DFT results

With GGA-PBE, we obtain for a (100)-oriented surface of R-niobia (#12) (film thickness 13.0 Å) a surface energy of 0.60 J/m2.
Calculations on a (110)-oriented surface of WMoN2 (#107) (film thickness 6.0 Å) with GGA-PBE yield a surface energy of 1.72 J/m2.
Calculations on the (110) surface of TiMoN (I41md) (4.4 Å film) with GGA-PBE (remark: doubtful: it includes the strain energy of another functional's geometry) yield a surface energy of 2.83 J/m2.
As measured, Co (Fm-3m) has a mean surface energy of 1.95 J/m² (solid at melting point). With WC, we obtain for a (001)-oriented surface of cobalt metal (#225) (film thickness 5.2 Å) (remark: doubtful: it includes the strain energy of another functional's geometry) a surface energy of 2.98 J/m2.
Calculations on a (001)-oriented surface of osbornite (titanium mononitride) (film thickness 6.4 Å) with PET-OMat-S (machine-learned potential) yield a surface energy of 1.09 J/m2.
Calculations on a (11-20)-oriented surface of GaAl2P3 (#156) (film thickness 3.9 Å) with GGA-PBE (remark: doubtful: it includes the strain energy of another functional's geometry) yield a surface energy of 0.66 J/m2.
With PET-MAD-S 1.6 (machine-learned potential), we obtain for a (11-20)-oriented surface of alpha-NaFeO2-type SrHfN2 (film thickness 6.6 Å) a surface energy of 1.41 J/m2.
Calculations on the (010) surface of SnGeSb2Te5 (Cm) (12.4 Å film) with GGA-PBE yield a surface energy of 0.11 J/m2.
With PET-OMAD-S (machine-learned potential), we obtain for a (001)-oriented surface of HfZr2N3 (#71) (film thickness 19.3 Å) a surface energy of 2.69 J/m2.
With r²SCAN, we obtain for a (010)-oriented surface of TiVO4 (#31) (film thickness 3.7 Å) (remark: doubtful: it includes the strain energy of another functional's geometry) a surface energy of 0.61 J/m2.
With GGA-PBE, we obtain for a (11-20)-oriented surface of wurtzite gallium(III) antimonide (film thickness 10.8 Å) (remark: doubtful: it includes the strain energy of another functional's geometry) a surface energy of 0.41 J/m2.
Calculations on a (010)-oriented surface of Ge2N2O (#36) (film thickness 8.8 Å) with LDA (remark: doubtful: it includes the strain energy of another functional's geometry) yield a surface energy of 1.74 J/m2.
Calculations on a (110)-oriented surface of rock salt lithium chloride (#225) (film thickness 9.0 Å) with rSCAN (remark: doubtful: it includes the strain energy of another functional's geometry) yield a surface energy of 0.40 J/m2.
With PET-OMAD-S (machine-learned potential), we obtain for a (100)-oriented surface of BaAl4 (#139) (film thickness 9.2 Å) a surface energy of 0.79 J/m2.
Calculations on a (100)-oriented surface of Ti2IrNiSi2 (#31) (film thickness 7.4 Å) with GGA-PBEsol yield a surface energy of 2.74 J/m2.
With MACE-MPA-0 (machine-learned potential), we obtain for the (10-10) surface of TaSiC2 (P63mc) (11.1 Å film) a surface energy of 1.41 J/m2.
Calculations on a (100)-oriented surface of zirconium titanate (#12) (film thickness 12.1 Å) with rigid-ion Morse (force field) yield a surface energy of 1.27 J/m2.
With GGA-PBEsol, we obtain for a (11-20)-oriented surface of Cd2AsCl (#156) (film thickness 4.4 Å) a surface energy of 0.14 J/m2.
In the lab, Ni (Fm-3m) shows a mean surface energy of 2.28 J/m² (crystal-vapor). With GGA-PBE, we obtain for a (311)-oriented surface of nickel (#225) (film thickness 14.5 Å) (remark: doubtful: it includes the strain energy of another functional's geometry) a surface energy of 2.77 J/m2.
When CdO (Fm-3m) is measured, the mean surface energy is 0.5 J/m² (rough surface enthalpy from heat of dissolution of powder, heat of solution calorimetry). Calculations on a (11-20)-oriented surface of wurtzite cadmium(II) oxide (#186) (film thickness 7.3 Å) with r2SCAN+D3(BJ) (remark: doubtful: it includes the strain energy of another functional's geometry) yield a surface energy of 1.09 J/m2.
Calculations on a (001)-oriented surface of lithium metaaluminate (#92) (film thickness 7.9 Å) with PBE+D3(BJ) (remark: doubtful: it includes the strain energy of another functional's geometry) yield a surface energy of 1.87 J/m2.
Calculations on a (110)-oriented surface of MgCdSe2 (#122) (film thickness 4.2 Å) with GGA-PBEsol yield a surface energy of 0.36 J/m2.
Calculations on a (100)-oriented surface of ZrNb3 (#65) (film thickness 11.5 Å) with rev-vdW-DF2 (remark: doubtful: it includes the strain energy of another functional's geometry) yield a surface energy of 2.21 J/m2.
Calculations on a (001)-oriented surface of α-Sr2VO4 (#139) (film thickness 18.9 Å) with r²SCAN yield a surface energy of 0.72 J/m2.
Calculations on the (11-20) surface of TiMoN2 (P-6m2) (8.5 Å film) with SevenNet-l3i5 (machine-learned potential) yield a surface energy of 1.87 J/m2.
With PBEsol+D3(BJ), we obtain for a (100)-oriented surface of Al3As2Sb (#44) (film thickness 4.1 Å) (remark: doubtful: it includes the strain energy of another functional's geometry) a surface energy of 0.87 J/m2.
With r²SCAN, we obtain for a (110)-oriented surface of Fe2Ni (#67) (film thickness 4.6 Å) (remark: doubtful: it includes the strain energy of another functional's geometry) a surface energy of 2.52 J/m2.
With r²SCAN, we obtain for a (11-20)-oriented surface of wurtzite indium(III) antimonide (film thickness 9.2 Å) a surface energy of 0.38 J/m2.
With MACE-MPA-0 (machine-learned potential), we obtain for the (110) surface of half-Heusler LuPtBi (F-43m) (11.8 Å film) a surface energy of 0.90 J/m2.
Calculations on a (0001)-oriented surface of MoPb2 (#180) (film thickness 12.6 Å) with GGA-PBEsol (remark: doubtful: the cell's symmetry or starting geometry may have kept it from a lower structure) yield a surface energy of 0.76 J/m2.
With LDA, we obtain for a (11-20)-oriented surface of PbCdTe2 (#166) (film thickness 6.6 Å) (remark: doubtful: it includes the strain energy of another functional's geometry) a surface energy of 0.53 J/m2.
With SCAN, we obtain for a (110)-oriented surface of RuAl2 (#139) (film thickness 8.8 Å) (remark: doubtful: it includes the strain energy of another functional's geometry) a surface energy of 2.06 J/m2.